Formula  Symmetry  System  Method  Remark  Result
a regular In-O bond near the interface of amorphous SiO2 on amorphous InGaZnO4 (model 2)  -  0.4 Å into the amorphous SiO2 from interface 1, total charge 0, reaction: among the atoms of In-O + HCl, a step that breaks In-O, In-O and In-O and forms In-O, In-O, In-Cl and Zn-O  HSE  one path at one site in one model; a more direct path may be much lower; an end point may not be fully relaxed; may include a change elsewhere in the stack; more than one step, with one saddle converged; not checked against measurements  energy of the transition state relative to the neutral site alone and HCl in the gas 1.67 eV
the reaction CoO(CH2CHCH2)* → CoO* + CH2CHCH2* on Co(0001)  -  -  rev-vdW-DF2  this method puts whole depositions too far uphill  reaction energy (each species adsorbed separately) 0.27 eV
gas-phase electron-impact dissociative ionization e + IrF3(OH) → IrF3⁺ + OH + 2e  -  -  CCSD(T)//ωB97X-D3(BJ)  not checked against measurements; includes a large, rough spin-orbit shift; a ground state's spin is unsure  thermochemical threshold energy at 0 K 14.05 eV
amorphous oxide with a metal composition of In:Ga:Zn = 1:2:1  -  Zn atom (neighbours O at 1.87, 1.87 and 2.04 Å; nearest metal Ga at 3.18 Å; 2.24 Å from the defect) at an O vacancy (charge +2; the missing O was bonded to 1 Ga and 3 Zn; nearest metals Zn at 2.2 Å, Zn at 2.4 Å, Ga at 2.7 Å, Zn at 2.9 Å and In at 3.5 Å)  LAK ΔSCF on r2SCAN geometries  not checked against measurements; a learned potential made the glass; without the cell's charged background, about 0.2 eV higher per unit of positive charge  core-level Zn 2p binding-energy shift (relative to its element's mean in the defect-free film) 0.95 eV
low-density a-InGaZnO4 model with ρ = 4.75 g·cm⁻³  -  Ga atom (bonded to 4 O at 1.83 to 1.93 Å), quenched structure 3, no defects  LAK on r2SCAN geometries  such values missed their lab check; a learned potential made the glass; the sign means little, as η is near 1  quadrupole coupling C_Q of ⁷¹Ga 23.0 MHz
clean alpha-phase Al2O3(0001) substrate after H2O adsorption  -  0.73 intact molecules per nm²  r2SCAN+rVV10  -  shortest bond from adsorbate O to surface Al 1.93 Å; largest change in O-H bond length on adsorption 0.012 Å
AlN  P63mc  wurtzite structure, in tension along [10-11], other stresses relaxed  r²SCAN  -  strain energy (at 1% tensile strain) 1.0 meV/atom; strain energy (at 2.5% tensile strain) 6.3 meV/atom; strain energy (at 5% tensile strain) 25.0 meV/atom; strain energy (at 7.5% tensile strain) 55.4 meV/atom; strain energy (at 10% tensile strain) 96.6 meV/atom; strain energy (at 12.5% tensile strain) 147.2 meV/atom
*CFCOH → *CFCO + *H over Cu(111)  -  -  harmonic transition-state theory on RPBE//rev-vdW-DF2  -  log10 of the forward rate constant in s⁻¹ (200 °C) -0.4; log10 of the forward rate constant in s⁻¹ (300 °C) 2.1; log10 of the forward rate constant in s⁻¹ (400 °C) 3.8; log10 of the backward rate constant in s⁻¹ (300 °C, per site at unit coverages) 3.8; log10 of the reaction probability per collision from the gas (300 °C) -0.5
the gas-phase reaction GeMe3F → GeMe3 + F  -  -  a collision-limit estimate on PBE0-D3(BJ)  not checked against measurements  log10 of an upper bound on the high-pressure rate constant in s⁻¹ (200 °C) -42.8; log10 of an upper bound on the high-pressure rate constant in s⁻¹ (300 °C) -32.3; log10 of an upper bound on the high-pressure rate constant in s⁻¹ (400 °C) -24.9
Pb_i in CDO (SiCOH), CH3/Si = 2/3  -  E_F − E_VBM = E_g/2  PBEsol on r2SCAN geometries  not checked against measurements; the glass is a bond-switching model; a higher charge may be more stable  most stable charge state 1 e
reaction RhO(MeCp)* → RhO* + (MeCp)* on Rh(211)  -  -  r2SCAN+rVV10//rev-vdW-DF2  this method puts whole depositions too far uphill; the slab's lower magnetic state isn't used  reaction energy (each species adsorbed separately) -0.52 eV
PbTiO3 perovskite  -  (001) film at +1% biaxial strain, space group Amm2  r2SCAN+rVV10  not checked against measurements  calculated band gap 2.32 eV
Si  -  Mn on a lattice site, N↑ − N↓ equivalent to 2 μB at q = +1 and 3 μB at q = 0  DD-r2SCAN  may be a broken-symmetry spin state; such barriers missed their lab check, and real ones can be far lower  Marcus capture barrier (electron capture at charge +1) 1.50 eV; Marcus capture barrier (hole capture at charge 0) 0.07 eV
isolated system of one neutral rhodium atom and one neutral tantalum atom  -  lowest electronic state obtained, classical binary collision, repulsive part of the potential only, rhodium on tantalum at rest, incident energy in the lab frame  scalar-relativistic r2SCAN  not checked against measurements  nuclear stopping cross section (at 157 eV) 340 eV Å²; nuclear stopping cross section (at 471 eV) 698 eV Å²; nuclear stopping cross section (at 1569 eV) 1400 eV Å²; nuclear stopping cross section (at 4706 eV) 2380 eV Å²
amorphous Ga-Zn-O with Ga:Zn = 2:1  -  Ga atom (bonded to 4 O; 3.40 Å from the defect) at interstitial H (charge +1; as a hydroxyl; nearest metals Ga at 2.4 Å, Zn at 2.5 Å, Zn at 2.5 Å, Ga at 2.7 Å and Ga at 2.8 Å)  HSE06 on r2SCAN geometries  such values missed their lab check; a learned potential made the glass  quadrupole coupling C_Q of ⁷¹Ga 12.1 MHz
4H-SiC (P63mc) with B on 2.78% of the Si sites (1.3×10²¹ cm⁻³)  -  periodic array of neutral dopants, site beside 4 C (hexagonal), at the undoped r2SCAN lattice, site symmetry 3m, no spin-orbit coupling  HSE06 on r2SCAN geometries  this method missed its lab check; another form is close in energy, and other methods may prefer it  optical effective mass (undoped host with as many holes in rigid bands) 1.03 m_e; unscreened plasma energy (undoped host with as many holes in rigid bands) 1.34 eV
SiBr on the (321) surface of molybdenum  -  -  rev-vdW-DF2  -  shortest bond from adsorbate Si to surface Mo 2.46 Å; Si-Br bond length within the adsorbate 2.26 Å
beta-Ga2O3  -  Mg-H pair (Mg(Ga)–H(i)), q = +1, S = 1/2, 6-fold coordinated Ga site with a mean O–Ga distance of 2.00 Å, approximate C1 symmetry  r2SCAN on HSE06 geometries  -  net spin on all the Ga atoms -0.02 electrons; net spin on all the H atoms 0.00 electrons; net spin on all the Mg atoms 0.00 electrons; net spin on all the O atoms 1.02 electrons
amorphous Ga-Zn-O with Ga:Zn = 1:5  -  O atom (neighbours Zn at 1.92 Å (which has 4 O), Zn at 1.93 Å (3 O), Zn at 2.00 Å (4 O), Zn at 2.03 Å (3 O); 2.46 Å from the defect) at an O vacancy holding one H (charge +1; as H on metal; the missing O was bonded to 4 Zn; nearest metals Zn at 1.7 Å, Zn at 2.1 Å, Zn at 2.7 Å, Zn at 2.7 Å and Ga at 3.2 Å)  LAK ΔSCF on r2SCAN geometries  not checked against measurements; a learned potential made the glass; without the cell's charged background, about 0.2 eV higher per unit of positive charge  core-level O 1s binding-energy shift (relative to its element's mean in the defect-free film) 0.40 eV
gaseous SO2F  -  name: fluorodioxosulfur  PBE0-D3(BJ)//ωB97X-D3(BJ)  not checked against measurements  vertical ionization energy 12.02 eV; adiabatic ionization energy 10.75 eV; vertical electron affinity 2.84 eV; anion vertical detachment energy 4.27 eV
electron-induced heterolytic cleavage YCl3(PH3) → YCl2(PH3)⁺ + Cl⁻ in the gas phase  -  -  r2SCAN-D4//ωB97X-D3(BJ)  not checked against measurements  thermochemical threshold energy at 0 K 7.67 eV
SiHCl3(ads) → SiHCl2(ads) + Cl(ads) on hexagonal MoSi2(10-11) (Si termination)  -  -  harmonic transition-state theory on r2SCAN+rVV10//rev-vdW-DF2  the same calculation in rev-vdW-DF2 missed its lab check on barriers; the saddle is mainly another motion than the bond's breaking; further bonds break past the saddle  log10 of the forward rate constant in s⁻¹ (200 °C) 8.4; log10 of the forward rate constant in s⁻¹ (300 °C) 9.0; log10 of the forward rate constant in s⁻¹ (400 °C) 9.5; log10 of the backward rate constant in s⁻¹ (300 °C, per site at unit coverages) 2.1; log10 of the reaction probability per collision from the gas (300 °C) -3.6
gas-phase dissociative ionization e⁻ + SnCl2(OMe) → SnCl2 + OCH3⁺ (rearranged) + 2 e⁻  -  -  ωB97M-V//ωB97X-D3(BJ)  not checked against measurements  thermochemical threshold energy at 0 K 8.43 eV
Hf0.5Zr0.5O2, tetragonal, S.G. P42/nmc, cation sites 12.5% La and 12.5% Ta  -  cell and ions relaxed to zero stress, single Hf12Zr12La4Ta4O64 SQS cell  r2SCAN+rVV10  the tetragonal cell is distorted, and is tetragonal only on average  mean Bader charge of La 2.16 e; mean Bader charge of Hf 2.74 e; mean Bader charge of Zr 2.69 e; mean Bader charge of Ta 3.00 e; mean Bader charge of O -1.34 e
the gas-phase dissociative electron attachment e⁻ + Si(nPr)Cl → SiCl + nPr⁻  -  -  ωB97M-V//ωB97X-D3(BJ)  not checked against measurements  thermochemical threshold energy at 0 K 3.10 eV
α-quartz SiO2  P3_221, trigonal  Pb on the Si site, charge 0, atom: Si with 4 O at 1.60 to 1.62 Å, 3.3 Å from the defect  r²SCAN  -  Bader charge of Si (ground state) 3.22 e; change in the Bader charge of Si (from the perfect crystal) -0.01 e
the reaction TiF4(g) + 2 Si2H6(g) → TiSi2(s) + 2 SiF2(g) + 6 H2(g)  -  -  r2SCAN+rVV10//rev-vdW-DF2  this method missed its lab check, putting depositions too far uphill  electronic reaction energy 1.95 eV; reaction free energy with each gas at 1 bar (200 °C) -1.02 eV; reaction free energy with each gas at 1 bar (300 °C) -1.57 eV; reaction free energy with each gas at 1 bar (400 °C) -2.13 eV
reaction H2O* + O* → 2 OH* on Sc/Si-terminated ScSi(010) (axes c < a < b)  -  -  optB88-vdW//rev-vdW-DF2  not checked against measurements; the program warned about an electronic state  reaction energy (each species adsorbed separately) -1.23 eV
wurtzite Al0.75Sc0.25N containing 16.7 at.% gallium relative to total cations  -  (0001) film, -1% epitaxial strain, one Al28Sc12Ga8N48 SQS supercell, single-domain state  r2SCAN+rVV10  not checked against measurements  elastic constant C11 336 GPa; elastic constant C12 156 GPa; elastic constant C13 130 GPa; elastic constant C33 285 GPa; elastic constant C44 94 GPa
adlayer of tmm on Ru/Si-terminated CsCl-type RuSi(110)  -  0.97 nm² cell, tmm: trimethylenemethane  RPBE//rev-vdW-DF2  not checked against measurements; the surface itself rearranges; a forced packing, past saturation  mean formation energy per adsorbate (6.2 per nm², against CH4(g) and H2(g)) 7.54 eV
organosilicate glass (SiCOH) with CH3/Si = 1/3 (Si30C10O55H30 model)  -  reaction Si-O + NH3 → Si-NH2 + H-O of one molecule with one Si-O bond, at a typical Si–O–Si linkage of 132°, breaking bond 1.61 Å, target Si bonded to 4 O, leaving O to 2 Si  r2SCAN+rVV10  barely checked against measurements; the glass is a bond-switching model; probably about 0.2 eV too low, to judge by coupled cluster on molecules  transition-state energy (relative to the free gas and the empty glass) 1.63 eV; activation barrier (from the molecule's lowest state beside the bond) 1.99 eV
one Zr atom on free-standing monolayer 1T-HfS2 with two S vacancies, one in each face and as close as they can be  -  -  rev-vdW-DF2 on r2SCAN+rVV10 geometries  the same calculation in r2SCAN+rVV10 missed its lab check; includes a lasting relaxation of the sheet; a site away from the opening is lower  binding energy (at its deepest site, against the free atom, positive if bound) 5.82 eV; energy relative to an adatom on the pristine sheet (at its deepest site) -0.43 eV